Calculated properties

According to LDA, Al3P2As (P3m1, No. 156) (+3.38% shear strain between [11-20] and [1-100]) has a me* of 0.32 m₀.
According to PET-OMAD-S (machine-learned potential), ordered Sn1.5Ge1.5N4 (R-3m, No. 166) has a V/N of 11.6 Å^3/atom.
According to PBE, ScTaO4 (I4_1md, No. 109) has an orientationally averaged effective hole mass (harmonic average) of 2.286 m₀.
According to PBE, MoN (P6_3/mmc, No. 194) (+3.6% shear strain between [1-100] and [0001]) has a density of states N(E) averaged over approximately EF ± 0.2 eV of 0.403 states/eV per atom, a strain energy Es of 8.860 meV per atom and a shear stress τ of 7.719 GPa.
According to WC, LaPt2B2C (I4/mmm, No. 139) has a density of states N(E) averaged over approximately EF ± 0.2 eV of 0.377 states/eV per atom.
At the PET-OMAD-S (machine-learned potential) level, HfMoO4F2 (Pmmm) shows a V/N of 15.5 Å^3/atom.
According to PBEsol, Ta3W2C5 (R-3m) (+1.5% biaxial strain in the (0001) plane) has a strain energy Es of 9.201 meV per atom and an average in-plane stress (tensile positive) of 9.249 GPa.
At the LDA level, WSnS3Te (P3m1, No. 156) shows a density of states N(E) averaged over approximately EF ± 0.2 eV of 0.150 states/eV per atom.